DFT results

At the r2SCAN+D3(BJ)-ATM level, NbZrCN [P4/mmm] (P4/mmm order with 33% unlike pairs) shows a heat of formation of -1.24 eV/atom.